Computed values

## a single Co adatom on Ti(0001) under 3% of biaxial compression
r²SCAN+rVV10 results
remark: not checked against measurements; probably depends on the cell's size; functionals disagree on its spin; the clean slab's structure differs between functionals
ΔE_hop, easy direction: 0.098 eV

## isolated In atom adsorbed on the bare (101) facet of anatase TiO₂
r²SCAN+rVV10 results
remark: this method missed its lab check on barriers; the search for paths was incomplete; a saddle lies slightly off the traced path
ΔE_hop, easy direction: 0.464 eV
Ea for hopping along the second-fastest diffusion direction: 0.944 eV

## one Hf atom adsorbed on a monolayer of h-BN
HSE06//r²SCAN+rVV10 results
remark: the same calculation in r2SCAN+rVV10 missed its lab check on barriers
ΔE_hop, easy direction: 0.088 eV

## single H atom adsorbed on Pd(100)
RPBE results
remark: the same calculation in r2SCAN+rVV10 missed its lab check on barriers; the saddle is unconfirmed; the slab's magnetism may be an artefact
ΔE_hop, easy direction: 0.033 eV